Within r²SCAN+U, KMo2(PO4)3 (Pbcn) is found to have a ρ of 3.58 g/cc and an energy above the convex hull of competing phases of 59 meV atom⁻¹.

Y$_7$Sb$_3$Se$_6$ (P$\bar{3}$1m) was studied in r²SCAN+rVV10, where its ρ equals 5.22 g/cc, its energy above the convex hull of competing phases equals 32 meV atom⁻¹ and its atomization energy per atom equals 5.30 eV per atom.

Within DFT-r2SCAN, TbAgSe$_2$ (Pnma) is found to have an ε$_{elec}$ from r2SCAN of 7.25.

Zn$_8$B$_{12}$O$_{25}$ (P$\bar{4}$3m) was studied in DFT-HSE06, where its computed E$_{gap}$ equals 5.02 eV.

TaNi$_5$PdTe$_2$(100) surface (C2/m) was studied in DFT-r2SCAN (remark: on (100), next to Pd), where its dissociative adsorption barrier of gas-phase H$_2$O (r2SCAN) equals 1.64 eV, its dissociation barrier of adsorbed H$_2$O (r2SCAN) equals 1.91 eV, its r2SCAN TS energy for H$_2$O dissociation relative to the gas-phase molecule and clean surface equals 1.64 eV and its H$_2$O dissociated-state energy with the fragments next to each other (r2SCAN meta-GGA) equals 1.40 eV.

AlZr$_2$SiTe$_2$ (P$\bar{4}$m2) was studied in DFT-r2SCAN, where its modulus of elasticity in shear equals 61 GPa and its E equals 149 GPa.

Within HSE06+D3, LiHgCdInS4 (P2/m) is found to have a computed E$_g$^dir of 2.09 eV, a computed band gap including spin-orbit coupling of 2.08 eV, a ρ of 5.18 g/cc and an energy above the convex hull of competing phases of 79 meV atom⁻¹.

Sr2Ru2O7 (Cmc21) was studied in DFT-r2SCAN, where its computed E$_{gap}$ equals 0.83 eV.